Al_Ti substitutional defect in amorphous Ti₃₈B₂₅N₃₇, avg. over sites; r2SCAN meta-GGA (remark: not checked against measurements; a learned potential made the glass; sites were chosen for an easy hop of the host's atom); solute–vacancy binding energy for an adjacent Ti vacancy (positive = attraction) 0.19 eV; Em into a neighbouring V_Ti 0.85 eV; ΔQ relative to Ti self-diffusion (ΔEm − Eb, vacancy mechanism, Eb > 0 for attraction) -0.74 eV
Cu_Ti substitutional defect in amorphous Ti₃₈B₂₅N₃₇, avg. over sites; RPBE on r²SCAN geometries (remark: not checked against measurements; a learned potential made the glass; sites were chosen for an easy hop of the host's atom); solute–vacancy binding energy for an adjacent Ti vacancy (positive = attraction) 0.00 eV; Em into a neighbouring V_Ti 0.32 eV; ΔQ relative to Ti self-diffusion (ΔEm − Eb, vacancy mechanism, Eb > 0 for attraction) -0.68 eV
Ag on Ti's site in amorphous Ti38B25N37, mean over sites; PBEsol on r²SCAN geometries (remark: not checked against measurements; a learned potential made the glass; only 2 sites gave a value; sites were chosen for an easy hop of the host's atom); solute–vacancy binding energy for an adjacent Ti vacancy (positive = attraction) 0.28 eV
Pt_Ti substitutional defect in amorphous Ti₄₂C₁₇N₄₁, avg. over sites; r2SCAN meta-GGA (remark: not checked against measurements; a learned potential made the glass; some hops differ from the host atom's; some hops don't start from their lowest state; sites were chosen for an easy hop of the host's atom); solute–vacancy binding energy for an adjacent Ti vacancy (positive = attraction) -0.14 eV; ΔQ relative to Ti self-diffusion (ΔEm − Eb, vacancy mechanism, Eb > 0 for attraction) -0.39 eV
W_Ti substitutional defect in amorphous Ti₄₇N₃₃O₂₀, avg. over sites; RPBE on r²SCAN geometries (remark: not checked against measurements; a learned potential made the glass; sites were chosen for an easy hop of the host's atom); solute–vacancy binding energy for an adjacent Ti vacancy (positive = attraction) 0.06 eV
Bi_Ti substitutional defect in amorphous Ti₄₂C₁₇N₄₁, avg. over sites; r2SCAN meta-GGA (remark: not checked against measurements; a learned potential made the glass; some hops differ from the host atom's; sites were chosen for an easy hop of the host's atom); solute–vacancy binding energy for an adjacent Ti vacancy (positive = attraction) 1.23 eV; ΔQ relative to Ti self-diffusion (ΔEm − Eb, vacancy mechanism, Eb > 0 for attraction) -1.94 eV
Zn_Ti substitutional defect in amorphous Ti₄₂C₁₇N₄₁, avg. over sites; r2SCAN meta-GGA (remark: not checked against measurements; a learned potential made the glass; some hops differ from the host atom's; sites were chosen for an easy hop of the host's atom); solute–vacancy binding energy for an adjacent Ti vacancy (positive = attraction) 0.32 eV
Ru_Ti substitutional defect in amorphous Ti₃₅Al₁₅N₅₀, avg. over sites; RPBE on r²SCAN geometries (remark: not checked against measurements; a learned potential made the glass; some hops don't start from their lowest state; only 2 sites gave a value; sites were chosen for an easy hop of the host's atom); solute–vacancy binding energy for an adjacent Ti vacancy (positive = attraction) -0.01 eV; ΔQ relative to Ti self-diffusion (ΔEm − Eb, vacancy mechanism, Eb > 0 for attraction) 0.20 eV
Mo_Ti substitutional defect in amorphous Ti₄₂Si₈N₅₀, avg. over sites; RPBE on r²SCAN geometries (remark: not checked against measurements; a learned potential made the glass; sites were chosen for an easy hop of the host's atom); solute–vacancy binding energy for an adjacent Ti vacancy (positive = attraction) 0.15 eV; Em into a neighbouring V_Ti 1.47 eV
Al on Ti's site in amorphous Ti42Si8N50, mean over sites; PBEsol on r²SCAN geometries (remark: not checked against measurements; a learned potential made the glass; some hops differ from the host atom's; sites were chosen for an easy hop of the host's atom); solute–vacancy binding energy for an adjacent Ti vacancy (positive = attraction) 0.26 eV
Sb on Ti's site in amorphous Ti42C17N41, mean over sites; RPBE on r²SCAN geometries (remark: not checked against measurements; a learned potential made the glass; some hops differ from the host atom's; sites were chosen for an easy hop of the host's atom); solute–vacancy binding energy for an adjacent Ti vacancy (positive = attraction) 0.97 eV; ΔQ relative to Ti self-diffusion (ΔEm − Eb, vacancy mechanism, Eb > 0 for attraction) -1.43 eV
Na_Ti substitutional defect in amorphous Ti₄₂C₁₇N₄₁, avg. over sites; r2SCAN meta-GGA (remark: not checked against measurements; a learned potential made the glass; only 2 sites gave a value; sites were chosen for an easy hop of the host's atom); solute–vacancy binding energy for an adjacent Ti vacancy (positive = attraction) 0.51 eV
Sn_Ti substitutional defect in amorphous TiN, avg. over sites; r2SCAN meta-GGA (remark: not checked against measurements; a learned potential made the glass; some hops differ from the host atom's; sites were chosen for an easy hop of the host's atom); solute–vacancy binding energy for an adjacent Ti vacancy (positive = attraction) 0.37 eV; ΔQ relative to Ti self-diffusion (ΔEm − Eb, vacancy mechanism, Eb > 0 for attraction) -1.04 eV
Hf_Ti substitutional defect in amorphous TiN, avg. over sites; RPBE on r²SCAN geometries (remark: not checked against measurements; a learned potential made the glass; sites were chosen for an easy hop of the host's atom); solute–vacancy binding energy for an adjacent Ti vacancy (positive = attraction) 0.18 eV; Em into a neighbouring V_Ti 1.60 eV; ΔQ relative to Ti self-diffusion (ΔEm − Eb, vacancy mechanism, Eb > 0 for attraction) 0.30 eV
Au on Ti's site in amorphous Ti42Si8N50, mean over sites; PBEsol on r²SCAN geometries (remark: not checked against measurements; a learned potential made the glass; some hops differ from the host atom's; some hops don't start from their lowest state; sites were chosen for an easy hop of the host's atom); solute–vacancy binding energy for an adjacent Ti vacancy (positive = attraction) 0.23 eV
Ir_Ti substitutional defect in amorphous Ti₄₂C₁₇N₄₁, avg. over sites; PBEsol on r²SCAN geometries (remark: not checked against measurements; a learned potential made the glass; some hops differ from the host atom's; sites were chosen for an easy hop of the host's atom); solute–vacancy binding energy for an adjacent Ti vacancy (positive = attraction) -0.03 eV; ΔQ relative to Ti self-diffusion (ΔEm − Eb, vacancy mechanism, Eb > 0 for attraction) -0.10 eV
Mo_Ti substitutional defect in amorphous TiB₂, avg. over sites; r2SCAN meta-GGA (remark: not checked against measurements; a learned potential made the glass; some hops differ from the host atom's; sites were chosen for an easy hop of the host's atom); solute–vacancy binding energy for an adjacent Ti vacancy (positive = attraction) 0.02 eV; ΔQ relative to Ti self-diffusion (ΔEm − Eb, vacancy mechanism, Eb > 0 for attraction) 0.72 eV
Li_Ti substitutional defect in amorphous TiN, avg. over sites; RPBE on r²SCAN geometries (remark: not checked against measurements; a learned potential made the glass; sites were chosen for an easy hop of the host's atom); solute–vacancy binding energy for an adjacent Ti vacancy (positive = attraction) -0.05 eV
Ga on Ti's site in amorphous Ti42C17N41, mean over sites; r2SCAN meta-GGA (remark: not checked against measurements; a learned potential made the glass; some hops differ from the host atom's; sites were chosen for an easy hop of the host's atom); solute–vacancy binding energy for an adjacent Ti vacancy (positive = attraction) 0.46 eV
Ir_Ti substitutional defect in amorphous Ti₄₇N₃₃O₂₀, avg. over sites; RPBE on r²SCAN geometries (remark: not checked against measurements; a learned potential made the glass; some hops don't start from their lowest state; sites were chosen for an easy hop of the host's atom); solute–vacancy binding energy for an adjacent Ti vacancy (positive = attraction) -0.25 eV; Em into a neighbouring V_Ti 1.20 eV; ΔQ relative to Ti self-diffusion (ΔEm − Eb, vacancy mechanism, Eb > 0 for attraction) 0.47 eV
Mo_Ti substitutional defect in amorphous Ti₃₅Al₁₅N₅₀, avg. over sites; RPBE on r²SCAN geometries (remark: not checked against measurements; a learned potential made the glass; some hops differ from the host atom's; sites were chosen for an easy hop of the host's atom); solute–vacancy binding energy for an adjacent Ti vacancy (positive = attraction) -0.07 eV
Cu on Ti's site in amorphous Ti42Si8N50, mean over sites; PBEsol on r²SCAN geometries (remark: not checked against measurements; a learned potential made the glass; some hops differ from the host atom's; sites were chosen for an easy hop of the host's atom); solute–vacancy binding energy for an adjacent Ti vacancy (positive = attraction) 0.21 eV